Simulation summary

Formula	Space group	System	Functional	Remark	Result
VBiF6	R-3	using the BiCrF6 cell parameters	r2SCAN	doubtful: it relaxed to a cell whose proportions differ from the given one's by over 8%	largest single-site spin moment (m_max) 1.854 μ_B
BiSb3P4S4	P1	-	rVV10	-	shear modulus (VRH average) 12.14 GPa; modulus of elasticity (Hill average) 30.62 GPa; νH 0.262
Ag6Si	R-3m	-	GFN1-xTB (tight binding)	without LO-TO splitting	highest optical phonon frequency at Γ 172 cm-1
Cu3SbTe4	I-42m	-	SOGGA	-	average volume per atom 26.8 Å3/atom
AgCd2GaS4	Pmn21	-3.6% uniaxial strain along [001], other dimensions held	PBEsol	-	electron band mass 0.13 m0
CrNi2Al	Fm-3m	-	PBEsol	-	net magnetization 0.77 Bohr magnetons per atom
PbBi2S4	R-3m	-3% biaxial strain in the (0001) plane	r2SCAN+rVV10	-	strain perpendicular to the (0001) plane 3.183 %
In6Te2Se3S	P3m1	-	rev-vdW-DF2	-	bulk modulus B0 25 GPa
HfSe3	Cmcm	at 1 GPa	HSE06+D3(BJ)	-	calculated direct gap Eg,dir 1.185 eV
Cu3PtRh3	R3m	-	SevenNet-l3i5 (machine-learned potential)	-	softest optical mode frequency at q = 0 (negative if unstable) 42.76 cm-1
ZnCuRhHf	I-4m2	-	r2SCAN	-	average volume per atom 14.8 Å3/atom
Be3Cd5S7Te	Cm	uniaxial strain ∥ [010]: -2%	MACE-MPA-0 (machine-learned potential)	-	average volume per atom 21.9 Å3/atom